First-principles data

With r2SCAN, we obtain for Ag2FeSnSe4 (Pmn21) a lattice constant a of 8.217 Å, a lattice constant b of 7.379 Å and a lattice constant c of 6.943 Å.
Calculations on a (100) film of YAl3O6 (about 10 Å thick (on the ordered crystal's own axes)) with PBEsol yield a lattice constant a of 5.242 Å, a lattice constant b of 8.493 Å, a mean distance to the nearest neighbour of 1.783 Å and a height between the outermost atoms of 8.495 Å.
Calculations on Fe2Co5Ni5 (C2/m) with PBEsol yield a lattice constant a of 10.38 Å, a lattice constant b of 3.504 Å, a lattice constant c of 7.735 Å, a density of 9.221 g/cm³, a mean distance to the nearest neighbour of 2.429 Å and a β of the conventional cell of 116.4 °.
Calculations on germanium incorporated on the sulfur sublattice (site 1 of 3) in AgCd2GaS4 (Pmn21) (1 in 16) with r2SCAN yield a lattice constant a of 8.279 Å, a lattice constant b of 7.060 Å, a lattice constant c of 6.494 Å, a mean distance from the doped site to its 4 nearest neighbours of 2.589 Å and a change in volume per atom of 1.072 %.
With r2SCAN, we obtain for Ga substituting for Pb in MgRuPb2O6 (C2/m) (1 in 6) a lattice constant a of 9.536 Å, a lattice constant b of 5.672 Å, a lattice constant c of 5.413 Å, a mean distance from the doped site to its 5 nearest neighbours of 2.013 Å and a change in volume per atom of -2.207 %.
With r2SCAN, we obtain for chlorine incorporated on the sulfur sublattice (next to 2 Hg and 2 Zn) in HgZn5S3Se3 (Pm) (1 in 6) a lattice constant a of 6.976 Å, a lattice constant b of 3.962 Å, a lattice constant c of 9.810 Å, a mean distance from the doped site to its 4 nearest neighbours of 2.640 Å and a change in volume per atom of 2.266 %.
Calculations on selenium incorporated on the arsenic sublattice (site 1 of 3) in Ga7BAs4Sb4 (Amm2) (1 in 8) with r2SCAN yield a lattice constant a of 4.126 Å, a lattice constant b of 8.231 Å, a lattice constant c of 23.19 Å, a mean distance from the doped site to its 4 nearest neighbours of 2.587 Å and a change in volume per atom of 1.317 %.
With r2SCAN, we obtain for Sb substituting for Bi in Ba4PBiO (I4mm) (1 in 5) a lattice constant a of 5.175 Å, a lattice constant c of 18.34 Å, a mean distance from the doped site to its 9 nearest neighbours of 3.714 Å and a change in volume per atom of -0.314 %.
Calculations on sodium incorporated on the hafnium sublattice (site 3 of 3) in Hf5TaC4N2 (P-3m1) (1 in 15) with r2SCAN yield a lattice constant a of 3.234 Å, a lattice constant c of 15.89 Å, a mean distance from the doped site to its 6 nearest neighbours of 2.387 Å and a change in volume per atom of 0.212 %.
Calculations on Pu2Pd2In (P4/mbm) with PBEsol (remark: not the ground state) yield a lattice constant a of 7.430 Å, a lattice constant c of 3.910 Å, a density of 12.55 g/cm³, a mean distance to the nearest neighbour of 2.821 Å and a shortest distance between two atoms of 2.750 Å.
With r2SCAN, we obtain for La8Ru3Pt2 (P-1) a lattice constant a of 7.087 Å, a lattice constant b of 7.941 Å and a lattice constant c of 8.737 Å.
Calculations on niobium incorporated on the titanium sublattice in TiSn3S5Se3 (Pm) (1 in 4) with r2SCAN+D3(BJ) yield a lattice constant a of 6.432 Å, a lattice constant b of 3.664 Å, a lattice constant c of 12.00 Å, a mean distance from the doped site to its 6 nearest neighbours of 2.520 Å and a change in volume per atom of 0.580 %.